When the reaction Ir(MeCp)(cod)* + H* → Ir(cod)* + MeCpH* on Ir(100) (MeCpH: 1-methylcyclopentadiene, cod: 1,5-cyclooctadiene) is calculated with RPBE//rev-vdW-DF2 (remark: this method puts whole depositions too far uphill), the reaction energy for separately adsorbed reactants and products is -2.68 eV.
When the reaction IrCl3* + H* → IrCl2* + HCl* on Si-terminated IrSi(011) (axes b < a < c) precovered with 12.7 H per nm² (in-plane cell area 1.57 nm²) is calculated with harmonic transition-state theory on r2SCAN+rVV10//rev-vdW-DF2 (remark: the same calculation in rev-vdW-DF2 missed its lab check on clean surfaces' barriers; it may split as it lands; the layer rearranges into a higher form than its reference, and a lower one may exist; a lower path may have been missed; may be too fast, as any rise to the separated fragments isn't counted), the log10 of the forward rate constant in site⁻¹ s⁻¹ at 200 °C and unit coverages is 1.2, the log10 of the forward rate constant in site⁻¹ s⁻¹ at 300 °C and unit coverages is 3.5 and the log10 of the forward rate constant in site⁻¹ s⁻¹ at 400 °C and unit coverages is 5.0.
When the gas-phase ion-pair formation e⁻ + Sc(NH2)(OEt)2 → Sc(OEt)2⁺ + NH2⁻ + e⁻ is calculated with r2SCAN-D4//ωB97X-D3(BJ) (remark: not checked against measurements), the thermochemical onset at 0 K is 9.04 eV.
When three-step thermal Rh ALD on Rh(111) (Rh(Me-amd)(CO)2 → NH3 → H2) (doses: 10 Pa for 2 s then 100 Pa for 10 s then 100 Pa for 10 s, with 5 s purges, Me-amd: N,N'-dimethylacetamidinate) is calculated with a mean-field microkinetic model on r2SCAN+rVV10//rev-vdW-DF2 (worse than guessing on published processes) (remark: this model missed its lab check; the model has no sink for the precursor's carbon, so any that stays limits growth; the slab's lower magnetic state isn't used; no growth of Rh; that may be false, as this functional puts deposition too far uphill), the net Rh atom uptake per ALD cycle at 100 °C is 0.0075 atoms/nm².
We ran ωB97M-V/SMD//B3LYP-D4 on Si–N bond cleavage in the silicon nitride cluster model Si(NHSiH3)F2-NHSiH3 by two HF molecules in aqueous solution (3 extra explicit H2O, [preassociated etchant] = 1 M, associative mechanism) (remark: this method missed its lab check; in ωB97M-V/SMD it lies below a neighboring minimum, so is no barrier from that side) and found that its G(TS2) − G(separated reactants) for H transfer at 25 °C is 14.4 kJ/mol, its relative Gibbs energy of the third transition state (hydrogen transfer, 25 °C, separated reactants = 0) is 9.9 kJ/mol and its ΔG(TS4) vs. separated reactants (Si-O formation, 25 °C) is 16.7 kJ/mol.
We ran r²SCAN on an O vacancy near the o-HfO2(100)/a-SiO2 interface (0.3 Å into the orthorhombic HfO2 from interface 2, total charge +1, reaction: H in the O vacancy → the vacancy + H on a nearby anion) (remark: one path at one site in one model; not checked against measurements) and found that its forward barrier height is 2.26 eV, its barrier height for the reverse reaction is 1.16 eV and its energy change of the reaction (products minus reactants) is 1.11 eV.
When the Al-O pair (Al_La–O_i) in hexagonal La2O3 (charge +1, spin 1/2, about C1 symmetry, nucleus: O with 1 O at 1.34 Å and 3 La at 2.57 to 3.18 Å, part of the defect and with the most spin) is calculated with HSE, the principal component of A(¹⁷O) with the smallest absolute value is 49.1 MHz, the ¹⁷O HFC principal value A_ii (second largest in magnitude) is 51.1 MHz, the ¹⁷O principal hyperfine coupling constant (largest in magnitude) is -249 MHz and the core-polarization contribution to the ¹⁷O isotropic hyperfine coupling constant is 84.1 MHz.
When Ca incorporated on the Ga sublattice (Ca_Ga) in beta-Ga2O3 (Ga site, CN = 6 (O), d_avg = 2.00 Å, M = 1 μB (q = 0), 0 μB (q = -1)) is calculated with r²SCAN (remark: from an extrapolated curve; such values missed their lab check), the reorganisation energy λ for q = 0, starting at the q = -1 equilibrium geometry is 0.35 eV and the Huang–Rhys factor S for relaxation in charge state 0 from the geometry of charge state -1 is 5.5.
When an O atom (bonded to 1 Ga and 2 Zn at 1.82 to 1.98 Å) in a-GaZnO (Ga:Zn = 1:2) (pristine structure from quench run 6) is calculated with HSE06 on r2SCAN geometries (remark: such values missed their lab check; a learned potential made the glass; the sign means little, as η is near 1), the ¹⁷O quadrupolar coupling constant C_Q is 5.16 MHz.
We ran RPBE on PBEsol geometries on substitutional Re on the W site at the 1/2⟨111⟩ screw dislocation in W (Im-3m) (b = 1/2⟨111⟩, ξ ∥ ⟨111⟩, defect repeated periodically every 8.2 Å along the line) (remark: the same calculation in r2SCAN missed its lab check) and found that its binding energy to the dislocation (positive = attractive) is 0.22 eV.
When the gas-phase ligand exchange Pt(CH3)2F4 + Al(CH3)3 → Pt(CH3)3F3 + Al(CH3)2F is calculated with ωB97M-V//ωB97X-D3(BJ) (remark: not checked against measurements), the enthalpy barrier at 298 K with respect to the free reactants on the singlet potential energy surface is 36.5 kJ/mol.
We ran HSE06 ΔSCF on r2SCAN+rVV10 geometries on a surface Hf atom (bonded to 6 O, and to Cl of the adsorbate; 3.5 Å below the adsorbate-free surface's top heavy atom) beside reacted Si2Cl6 (split into Cl5FSi2 (with F from the slab, on Hf) and Cl (on Hf)) on amorphous HfO2 surface with F at an areal density of 6.7 atoms/nm² (at a coverage of 0.84/nm²) (remark: its lab check passed, but had no case like this; one small patch, and a learned potential made the glass; the surface is metastable, as it has a lower form; its calibration, in a metal, may not carry over; other products may be lower; less sure for a transition metal in a compound) and found that its BE(Hf 4f7/2) relative to E_vac of the surface prior to adsorption (single-line experimental calibration) is 22.24 eV.